compound  system  functional  remark  result
amorphous MoO₃ surface bearing 4.1 OH groups per square nanometer, a model of the native oxide on Mo metal  reaction [C4H9S]* + HfCl4 → Cl* + [C4H9S]HfCl3 at a full inhibitor layer of butanethiol (bound by BuSH + OH* → C4H9S* + H2O; 4.1 per nm²), less one molecule per cell,, 1.46 nm² surface unit cell  HSE06-D3(BJ)//r2SCAN+rVV10  not checked against measurements; one patch of a glass that a learned potential made  overall reaction energy, separated reactants to separated products 0.85 eV
the reaction cyclo[CH2CH2CH2CHCH]* → cyclo[CH2CH2CHCHCH]* + H* on Rh(211)  -  harmonic transition-state theory on RPBE//rev-vdW-DF2  -  lg(k_fwd/s⁻¹) at 200 °C 10.7; lg(k_fwd/s⁻¹) at 300 °C 11.1; lg(k_fwd/s⁻¹) at 400 °C 11.5; log10 of the reverse rate coefficient in s⁻¹ per surface site at 300 °C, for unit coverages of the reacting species 7.5; log10 of the reactive sticking probability at 300 °C -0.4
aqueous cleavage of the Ti-N bond of Ti(NH2)3-NHTi(NH2)3 (a cluster model of a nitrogen-rich nitride of Ti) by HF2⁻  extra explicit waters: 3, etchant: 1 M, path: new group binds to the metal first  ωB97M-V/SMD//B3LYP-D4  this method missed its lab check; includes the metal's uptake of water; the metal may hold too few waters; forms with a further bridge, which can be much lower, were left out  Gibbs free energy of the reactant complex relative to the separated reactants at 25 °C -343.5 kJ mol⁻¹; first transition-state free energy referenced to the reactants at infinite separation (titanium–fluorine bond formation, 25 °C) -324.2 kJ mol⁻¹; relative free energy of the pre-cleavage intermediate carrying a new non-aqua ligand on the metal (25 °C, sum of isolated reactants set to zero) -367.0 kJ mol⁻¹; Gibbs free energy of TS2 (Ti–N bond cleavage) relative to the separated reactants at 25 °C -333.9 kJ mol⁻¹; product-complex free energy at 25 °C, referenced to the free reactants -398.3 kJ mol⁻¹
gaseous ZrCl(NMe2)2⁺  singlet, cation of: chlorobis(dimethylamido)zirconium  ωB97X-D3(BJ)  -  Zr–Cl interatomic distance 2.335 Å; Zr–N interatomic distance (central atom to ligand) 1.959 Å; angle between the Zr–Cl and Zr–N bonds 118 °; θ(N–Zr–N) 118 °
amorphous indium gallium zinc oxide with an atomic ratio of In:Ga:Zn = 1:2:1  Ga atom (bonded to 4 O; 3.77 Å from the defect) at an O vacancy (charge +2; the missing O was bonded to 2 Ga and 1 Zn; nearest metals Zn at 2.2 Å, Ga at 2.3 Å, Ga at 2.3 Å, Ga at 3.0 Å and Ga at 3.2 Å)  HSE06 on r2SCAN geometries  such values missed their lab check; a learned potential made the glass; the sign means little, as η is near 1  ⁷¹Ga C_Q 7.6 MHz
polar orthorhombic (Pca21) ZrO2 with Sc on 18.8% of the cation sites and compensating vacancies on 4.69% of the O sites  stress-free, one quasi-random Zr26Sc6O61 cell, single domain, axis 1 the long one and 3 along the polarization as counted from fluorite  DFT-PBEsol  not checked against measurements; a more distorted form of the stress-free polar phase is lower  piezoelectric modulus d31 9.0 pm/V; piezoelectric modulus d32 -5.7 pm/V; piezoelectric modulus d15 6.1 pm/V; piezoelectric modulus d24 33.5 pm/V
amorphous Ga₂O₃ (a-Ga₂O₃)  O atom (bonded to 3 Ga; 3.55 Å from the defect) (the lower in coupling of 2 such) at interstitial H (charge +1; as a hydroxyl; nearest metals Ga at 2.4 Å, Ga at 2.5 Å, Ga at 2.6 Å, Ga at 2.6 Å and Ga at 2.7 Å)  HSE06 on r2SCAN geometries  such values missed their lab check; a learned potential made the glass  ¹⁷O quadrupolar coupling constant C_Q 5.79 MHz
SiH₃OC(CH₃)(CHC(CH₃)(O))* → acac* + SiH₃* on the Si-terminated CoSi₂(111) surface  acac: acetylacetonate  optB88-vdW//rev-vdW-DF2  not checked against measurements; a lower, chelated state may have been missed  energy change of the surface reaction, each species adsorbed on its own -0.44 eV